Calculated properties

Crystal  Symmetry  Method  Resistivity times mean free path along worst axis [×10⁻¹⁶ Ω m²]
Al2Pd8Mn  No. 12  r²SCAN  18.6